Computed values

compound  space group  case  theory  remark  result
wurtzite aluminum nitride  #186  scandium–calcium complex (Sc(Al)–Ca(Al)), charge +1, spin 1, about Cs symmetry, nucleus: N with 4 Al at 1.86 to 1.91 Å, 2.79 Å from the atom with the most spin, mean of 2 alike  HSE  -  a_iso(¹⁴N) 2.17 MHz; axial part b of the ¹⁴N hyperfine interaction (A∥ = a_iso + 2b) 1.77 MHz; quadrupolar coupling constant C_Q for nitrogen-14 -0.11 MHz; η_Q 0.78; spin-up minus spin-down electron count in the atom's Voronoi cell 0.061 electrons; N_s↑ − N_s↓ in the atom's PAW sphere 0.002 electrons
c-boron nitride  -  magnesium–carbon complex (Mg(B)–C(B)), charge +1, spin 1/2, about Cs symmetry, nucleus: N with 3 B at 1.52 to 1.53 Å and 1 Mg at 1.85 Å, with the most spin  HSE  -  a_iso(¹⁴N) 23.8 MHz; axial part b of the ¹⁴N hyperfine interaction (A∥ = a_iso + 2b) 25.0 MHz; quadrupolar coupling constant C_Q for nitrogen-14 1.16 MHz; η_Q 0.06; spin-up minus spin-down electron count in the atom's Voronoi cell 0.437 electrons; N_s↑ − N_s↓ in the atom's PAW sphere 0.014 electrons
beta-silicon nitride  -  interstitial rhodium (Rh(i)), charge 0, spin 1/2, about C1 symmetry, nucleus: N with 3 Si at 1.75 to 1.76 Å and 1 Rh at 2.41 Å, 2.41 Å from the atom with the most spin  r²SCAN on HSE06 geometries  in a test radical the isotropic part was over 25% off the all-electron value  a_iso(¹⁴N) 19.6 MHz; axial part b of the ¹⁴N hyperfine interaction (A∥ = a_iso + 2b) 3.68 MHz
wurtzite gallium nitride  -  manganese–aluminum complex (Mn(Ga)–Al(Ga)), charge +1, spin 3/2, about C1 symmetry, nucleus: N with 1 Mn at 1.88 Å and 3 Ga at 2.00 to 2.01 Å, 1.88 Å from the atom with the most spin  HSE  -  a_iso(¹⁴N) -3.96 MHz; axial part b of the ¹⁴N hyperfine interaction (A∥ = a_iso + 2b) -2.51 MHz; quadrupolar coupling constant C_Q for nitrogen-14 1.47 MHz; η_Q 0.33; spin-up minus spin-down electron count in the atom's Voronoi cell -0.105 electrons; N_s↑ − N_s↓ in the atom's PAW sphere -0.006 electrons
zircon-type ZrSiO4  -  phosphorus–nitrogen complex (P(Si)–N(O)), charge -1, spin 1/2, about C1 symmetry, nucleus: N with 1 P at 1.56 Å and 2 Zr at 2.11 to 2.21 Å, part of the defect, 4.37 Å from the atom with the most spin  HSE  this charge is never the stable one  a_iso(¹⁴N) 0.58 MHz; axial part b of the ¹⁴N hyperfine interaction (A∥ = a_iso + 2b) 0.07 MHz; quadrupolar coupling constant C_Q for nitrogen-14 1.46 MHz; η_Q 0.03; spin-up minus spin-down electron count in the atom's Voronoi cell 0.001 electrons
disilicon dinitride oxide (Si2N2O)  #36  nitrogen–boron complex (N(O)–B(Si)), charge -1, spin 1/2, about C1 symmetry, nucleus: N with 1 B at 1.60 Å and 2 Si at 1.70 to 1.71 Å, 2.43 Å from the atom with the most spin  PBEsol on HSE06 geometries  -  a_iso(¹⁴N) 14.0 MHz; axial part b of the ¹⁴N hyperfine interaction (A∥ = a_iso + 2b) 4.30 MHz; quadrupolar coupling constant C_Q for nitrogen-14 -1.88 MHz; spin-up minus spin-down electron count in the atom's Voronoi cell 0.084 electrons
corundum (alumina)  -  nitrogen–magnesium complex (N(O)–Mg(Al)), charge +1, spin 1/2, about C1 symmetry, nucleus: N with 1 O at 1.42 Å, 2 Al at 1.93 to 2.06 Å and 1 Mg at 2.15 Å, part of the defect and with the most spin  DD-PBE0 on HSE06 geometries  -  a_iso(¹⁴N) 34.2 MHz; axial part b of the ¹⁴N hyperfine interaction (A∥ = a_iso + 2b) 40.5 MHz; quadrupolar coupling constant C_Q for nitrogen-14 -7.67 MHz; spin-up minus spin-down electron count in the atom's Voronoi cell 0.760 electrons
monoclinic HfO2  P21/c  Mg on Hf's site next to N on O's site, charge 0, spin 1/2, on the O site with 3 Hf at a mean 2.08 Å, about C1 symmetry, nucleus: N with 1 O at 1.37 Å, 2 Hf at 2.21 to 2.24 Å and 1 Mg at 2.37 Å, part of the defect and with the most spin  r²SCAN on HSE06 geometries  in a test radical the isotropic part was over 25% off the all-electron value  a_iso(¹⁴N) 52.4 MHz; axial part b of the ¹⁴N hyperfine interaction (A∥ = a_iso + 2b) 37.0 MHz
cubic yttrium oxide  #206  nitrogen–nitrogen complex (N(O)–N(O)), charge +1, spin 1/2, about C2 symmetry, nucleus: N with 1 N at 1.38 Å and 3 Y at 2.27 to 2.48 Å, part of the defect and with the most spin, mean of 2 alike  HSE  -  a_iso(¹⁴N) 12.9 MHz; axial part b of the ¹⁴N hyperfine interaction (A∥ = a_iso + 2b) 21.8 MHz; quadrupolar coupling constant C_Q for nitrogen-14 -4.29 MHz; η_Q 0.43; spin-up minus spin-down electron count in the atom's Voronoi cell 0.445 electrons; N_s↑ − N_s↓ in the atom's PAW sphere 0.010 electrons
ordered Hf0.5Zr0.5O2  #7  nitrogen–gallium complex (N(O)–Ga(Hf)), polar orthorhombic phase, Hf and Zr in alternate (001) planes, charge +1, spin 1/2, on the O site with 2 Hf and 1 Zr at a mean 2.11 Å, about C1 symmetry, nucleus: N with 1 O at 1.38 Å, 1 Ga at 1.92 Å and 1 Zr at 2.40 Å, part of the defect and with the most spin  DD-PBE0 on HSE06 geometries  -  a_iso(¹⁴N) 33.4 MHz; axial part b of the ¹⁴N hyperfine interaction (A∥ = a_iso + 2b) 41.0 MHz; quadrupolar coupling constant C_Q for nitrogen-14 -5.28 MHz; spin-up minus spin-down electron count in the atom's Voronoi cell 0.786 electrons
c-indium oxide  -  vacancy–nitrogen complex (V(In)–N(O)), charge 0, spin 1, on the In site with 6 O at a mean 2.19 Å, about C1 symmetry, nucleus: N with 1 O at 1.24 Å and 2 In at 2.50 to 2.54 Å, part of the defect and with the most spin  HSE  -  a_iso(¹⁴N) 22.0 MHz; axial part b of the ¹⁴N hyperfine interaction (A∥ = a_iso + 2b) -16.6 MHz; quadrupolar coupling constant C_Q for nitrogen-14 1.72 MHz; η_Q 0.84; spin-up minus spin-down electron count in the atom's Voronoi cell 1.207 electrons; N_s↑ − N_s↓ in the atom's PAW sphere 0.030 electrons
3C-silicon carbide  #216  nitrogen–boron complex (N(C)–B(C)), 3C polytype, charge +1, spin 1/2, about Cs symmetry, nucleus: N with 4 Si at 1.88 to 1.92 Å, part of the defect, 3.11 Å from the atom with the most spin  r²SCAN on HSE06 geometries  in a test radical the isotropic part was over 25% off the all-electron value  a_iso(¹⁴N) -0.50 MHz; axial part b of the ¹⁴N hyperfine interaction (A∥ = a_iso + 2b) 0.04 MHz